Formula; Space group; Case; Theory; Remark; Result
NbC; Immm; on the lattice of NbB; HSE06; -; DOS within ~0.4 eV of EF 0.318 states/eV per atom
Ti2Co4GaAl; I-4m2; -; r²SCAN; doubtful; "DOS within ~0.4 eV of EF 0.345 states/eV per atom; spin polarization near EF 60.64 %; maximum local spin moment 0.881 Bohr magnetons; energy measured from that of the P4/mmm ordering with an unlike-pair fraction of 100% 104.1 meV atom⁻¹"
Ca2PtRhSi2; P21/m; under biaxial strain of -1.5% in the (001) plane; r²SCAN-L; -; DOS within ~0.4 eV of EF 0.567 states/eV per atom
Fe13Ge3; Pm-3m; +1.5% uniaxial strain along [110], other dimensions held; HSE06; -; "DOS within ~0.4 eV of EF 0.329 states/eV per atom; spin polarization near EF -29.19 %; maximum local spin moment 3.110 Bohr magnetons"
Ga7N3Sb2As2; P1; -; GGA-PBEsol; -; DOS within ~0.4 eV of EF 0.115 states/eV per atom
HfNbTe4; P-3m1; -; LDA; -; DOS within ~0.4 eV of EF 0.488 states/eV per atom
MoIr; Pnma; -3% uniaxial strain along [001]; WC; -; DOS within ~0.4 eV of EF 0.771 states/eV per atom
Ga5AlN3As3; P3m1; under biaxial strain of +1.2% in the (0001) plane; r²SCAN; -; "DOS within ~0.4 eV of EF 0.090 states/eV per atom; energy relative to the unstrained structure 3.112 meV atom⁻¹; average in-plane normal stress (+ tensile, − compressive) 2.541 GPa"
Ta4VW; Pmma; -; LDA; -; DOS within ~0.4 eV of EF 1.237 states/eV per atom
MgAgZn2Se4; Ama2; -; r²SCAN+SOC; -; DOS within ~0.4 eV of EF 0.384 states/eV per atom
Mg4TeSeS10; P-1; pressurized to 3 GPa; SCAN; -; DOS within ~0.4 eV of EF 0.193 states/eV per atom
CoGe2; Cmce; under biaxial strain of +4.5% in the (100) plane; GGA-PBEsol; -; "DOS within ~0.4 eV of EF 0.520 states/eV per atom; energy relative to the unstrained structure 41.89 meV atom⁻¹; average in-plane normal stress (+ tensile, − compressive) 9.938 GPa"
Sn4Zn4Te3Se5; Cmm2; -; LDA; -; DOS within ~0.4 eV of EF 0.122 states/eV per atom
Zr4ZnCd; P4/nmm; -; TM; -; DOS within ~0.4 eV of EF 0.944 states/eV per atom
WMo4Al3; I4/mcm; -; GGA-PBEsol; -; DOS within ~0.4 eV of EF 0.561 states/eV per atom
BaAg2IrF8; P2/m; under biaxial strain of +1.5% in the (100) plane; r²SCAN; -; "DOS within ~0.4 eV of EF 0.378 states/eV per atom; spin polarization near EF -53.06 %; maximum local spin moment 0.640 Bohr magnetons; energy relative to the unstrained structure 1.277 meV atom⁻¹; average in-plane normal stress (+ tensile, − compressive) 1.219 GPa"
MgCoNi3O8; R-3m; under biaxial strain of -3% in the (11-20) plane; r²SCAN+rVV10; -; "DOS within ~0.4 eV of EF 0.589 states/eV per atom; energy relative to the unstrained structure 14.57 meV atom⁻¹; average in-plane normal stress (+ tensile, − compressive) -8.289 GPa"
W2Pt2S3Se5; Pm; -; LDA; -; DOS within ~0.4 eV of EF 0.234 states/eV per atom
HfZr3Mo2Si4; Immm; -; HSE06; -; DOS within ~0.4 eV of EF 0.274 states/eV per atom
Cr2Te2BrI; Pmm2; spins alternating (010) planes; r²SCAN+rVV10; -; "DOS within ~0.4 eV of EF 0.211 states/eV per atom; maximum local spin moment 3.275 Bohr magnetons; E − E(FM start) 70.54 meV per Cr atom"
Ba4Sn3Ge9; Cm; +0.8% uniaxial strain along [001]; HSE06; -; "DOS within ~0.4 eV of EF 0.349 states/eV per atom; energy relative to the unstrained structure 0.390 meV atom⁻¹; uniaxial stress (+ tensile, − compressive) 0.530 GPa"
LiMg3Hf4Co6; Pm; -; GGA-PBEsol; doubtful: the average over energy may be far from the value at the Fermi level itself, and can even change the other way; DOS within ~0.4 eV of EF 0.799 states/eV per atom
Ca3Fe2O5Br2; I4/mmm; -; LDA; -; "DOS within ~0.4 eV of EF 0.378 states/eV per atom; spin polarization near EF -26.33 %; maximum local spin moment 3.083 Bohr magnetons"
Hf2Zr2NbS10; P3m1; under biaxial strain of +1% in the (0001) plane; LDA; -; DOS within ~0.4 eV of EF 0.220 states/eV per atom